Calculated properties

When the complex formed by calcium replacing aluminum and the nitrogen vacancy in aluminum nitride (charge -1, spin 1/2, about C1 symmetry, nucleus: Al with 4 N at 1.89 to 1.91 Å, 3.02 Å from the atom with the most spin) is calculated with hybrid DFT (HSE06) (remark: the isotropic part lacks core polarization), the smallest-magnitude principal component of A(²⁷Al) is 12.4 MHz, the intermediate-magnitude principal component of A(²⁷Al) is 12.6 MHz and the aluminum-27 A-tensor principal value with the largest magnitude is 16.1 MHz.